Calculated properties

| crystal | space group | system | theory | theoretical band gap Eg [eV] | expt. |
|---|---|---|---|---|---|
| WMoGeSi3 | Amm2 | -2.25% uniaxial strain along [010], other dimensions held | PBE | 0.00 | - |
| Cd₂F₆Hg | P-3m1, no. 164 | +3% (0001) biaxial strain, out-of-plane dimension fixed | LDA | 1.65 | - |
| ordered Ge₀.₅Si₂.₅N₄ | Pm, no. 6 | - | HSE06@PBE | 5.42 | - |
| CeO₂ | I4₁/amd, no. 141 | - | HSE06 | 3.56 | CeO2 (Fm-3m): band gap = 3.2 eV (approximate value) |